Computed values

formula  space group  case  experimental value  method  remark  result
AgCd2GaS4  Pmn21  Ni substituting for Ga, 1 in 4  -  N12  -  net spin moment of the cell 2.999 μB; largest spin moment on one atom 1.323 μB
Au<sub>3</sub>SnP<sub>7</sub>  P2<sub>1</sub>/m  Sb dopant on a Sn site (Sb<sub>Sn</sub>), site fraction 1/4  -  HSE06  -  calculated gap between filled and empty levels 0.000 eV
Co<sub>21</sub>Ga<sub>2</sub>B<sub>6</sub>  Fm-3m  C dopant on a B site (C<sub>B</sub>), site fraction 1/6  -  r2SCAN+rVV10  -  density of states within about 0.4 eV of the Fermi level 0.898 states/eV per atom; spin polarisation near the Fermi level -57.43 %; net spin moment of the cell 26.18 μB; largest spin moment on one atom 2.027 μB
Pt<sub>4</sub>Ag<sub>5</sub>  I4/mmm  -  -  HSE06  doubtful: it includes the strain energy of another functional's geometry  formation energy 0.00 eV/atom
aluminium sulfide  C2/m  (100)-oriented surface, slab thickness = 22.3 Å  -  PBEsol  -  surface energy 0.27 J/m2
TiV5W2  I4/mmm  Sc substituting for Ti, 1 in 4  -  PBEsol  -  substitution energy 1.07 eV
Ba<sub>2</sub>HfTe<sub>4</sub>  P2<sub>1</sub>/m  -  -  TASK  -  calculated widest gap near the Fermi level 2.614 eV; calculated gap between filled and empty levels 2.614 eV
IrSn<sub>2</sub>  Fm-3m  Zr dopant on an Ir site (Zr<sub>Ir</sub>), site fraction 1/8  -  r2SCAN+SOC  -  density of states within about 0.4 eV of the Fermi level 0.415 states/eV per atom
Ca3Ni2Zn2Sb4  P-3m1  Hg substituting for Zn, 1 in 6  -  r2SCAN+SOC  -  density of states within about 0.4 eV of the Fermi level 0.520 states/eV per atom
Ta<sub>3</sub>Nb<sub>3</sub>Pt<sub>2</sub>  R32  (10-10)-oriented surface, slab thickness = 10.5 Å  -  HSE03  -  density of states within about 0.2 eV of the Fermi level 0.818 states/eV per atom
InGa4AsSb4  Cm  (010) surface, 4.3 Å film  -  HISS  -  calculated smallest direct gap 2.096 eV
Mg<sub>3</sub>Y<sub>3</sub>CuSi<sub>2</sub>  P-62m  La dopant on an Y site (La<sub>Y</sub>), site fraction 1/9  -  r2SCAN  -  lattice constant a 7.215 Å; lattice constant c 4.296 Å; mean distance from the doped site to its 15 nearest neighbours 3.385 Å; change in volume per atom 1.614 %
InSe3  P1  sheet, 1 layer  -  r2SCAN+D3(BJ)-ATM  -  formation energy -0.29 eV/atom
ZrIBr<sub>2</sub>  Cmcm  S dopant on a Br site (S<sub>Br</sub>), site fraction 1/16  -  r2SCAN+D3(BJ)  -  substitution energy -0.16 eV
SnGe<sub>3</sub>  P2/m  -  -  PBEsol  -  density of states within about 0.2 eV of the Fermi level 0.071 states/eV per atom
Pd<sub>4</sub>Ag<sub>5</sub>  I4/mmm  -  -  r2SCAN  doubtful: the average over energy may be far from the value at the Fermi level itself, and can even change the other way  density of states within about 0.4 eV of the Fermi level 0.487 states/eV per atom
Ta<sub>2</sub>IrAl<sub>3</sub>  P6<sub>3</sub>/mmc  -  -  PBEsol  -  bulk modulus 199 GPa
MnFe<sub>2</sub>Ni  P-6m2  neutral Mn monovacancy (V<sub>Mn</sub>), 36-atom supercell  -  r2SCAN  doubtful  net spin moment of the cell 86.32 μB
BaPdO<sub>3</sub>  P6<sub>3</sub>mc  (11-20)-oriented surface, slab thickness = 11.3 Å  -  HISS  -  electron affinity 2.95 eV
Ag3Al  R-3m  (11-20) surface, 7.2 Å film  -  LDA  -  density of states within about 0.2 eV of the Fermi level 0.268 states/eV per atom
Y5SnS4  I4/m  Br substituting for S, 1 in 12  -  HSE06  -  density of states within about 0.4 eV of the Fermi level 0.339 states/eV per atom
t-hafnia  -  -  HfO2 (amorphous): band gap = 5.7 eV (electron energy loss spectroscopy)  r2SCAN+rVV10  -  calculated widest gap near the Fermi level 5.186 eV; calculated gap between filled and empty levels 5.186 eV
Mg<sub>2</sub>Hg<sub>4</sub>Se<sub>3</sub>Te<sub>3</sub>  P1  Cd dopant on a Hg site (Cd<sub>Hg</sub>) (site 3 of 4), site fraction 1/12  -  PET-OMat-S (machine-learned potential)  -  substitution energy -0.73 eV
Cu<sub>11</sub>Al  P-62m  -  -  HSEsol  -  calculated band gap 0.00 eV